DFT results

According to DFT-r2SCAN, CuF$_{4}$Na (P2$_{1}$/c, No. 14) has a number of electrons in occupied 3d states per Cu atom of 8.8, a centre of gravity of the occupied Cu 3d states with respect to the top of the valence band of -2.38 eV, a number of electrons in occupied 2p states per F atom of 5.6 and a centre of gravity of the occupied F 2p states with respect to the top of the valence band of -2.45 eV. At the r2SCAN shifted to the HSE06 gap level, LiHg2IO6 (R-3) shows a RI (long-wavelength limit) of 2.12, a high-frequency dielectric constant ε$_{∞}$ of 4.49, a refractive index n (λ = 589 nm) of 2.20, a long-wavelength birefringence of 0.098, an optical birefringence at 589 nm of 0.115 and a lowest photon energy with direct absorption coefficient α$_{dir}$ ≥ 1 μm⁻¹ of 3.25 eV.